Simulation summary

Ag3Au2Zn6 (space group C2/m), (001) face, film 10.0 angstroms in thickness by PBEsol -> surface energy σ 0.97 J/m^2
CoHf2N2 (space group I4/mmm), (001) face, film 5.8 angstroms in thickness by r2SCAN+SOC -> magnetic moment per atom 0.18 μB/atom
InN6Sc4Y (space group P-3m1), neutral scandium vacancy defect (Vac_Sc) (site 2 of 2), 36 atoms per supercell by r²SCAN (remark: doubtful: the moment doesn't fit the electron count, so bands are partly filled on this k-mesh) -> theoretical largest gap near EF 1.079 eV, theoretical HOMO-LUMO gap 0.000 eV
AgCu2PS4 (space group Pmn21), Li substituting for P, 1 in 4 by r²SCAN -> cell length a 7.573 Å, length of lattice vector b 6.331 Å, c-axis length 6.237 Å, doped-site bond distance d_avg, averaged over the 4 nearest neighbours 2.297 Å, relative change in mean atomic volume 1.200 %